Calculated properties

formula & case & method & remark & film thickness from the topmost atom of the uncoated substrate to the topmost atom of the monolayer, ignoring hydrogen [Å] \\
\hline
bare rutile TiO2(110) & ordered monolayer of the carboxylic acid C7H5F9O2 (R-COOH → RCOO* + H*, R = 1H,1H,2H,2H-perfluorohexyl, H* on a surface anion), 2.09 molecules per nm², 2 per cell & rev-vdW-DF2 & this kind of calculation missed its lab check; sensitive to the slab's thickness & 6.0 \\
bare RuAl(110) & ordered monolayer of the thiol C11H24OS (R-SH → RS* + ½ H2, R = 11-hydroxyundecyl), 3.19 molecules per nm², 2 per cell & rev-vdW-DF2 & this kind of calculation missed its lab check; r2SCAN+rVV10's magnetism here may be an artefact & 10.0 \\